crystal, space group, system, method, calculated VBM–CBM gap [eV]
YScCS, R3m, "(11-20) surface, 7.1 Å film", hybrid DFT (HSE06), 1.40
ZnS2C2O6F6, "R-3, no. 148", "2D slab, 2-layer-thick film", HSE06+D3, 8.13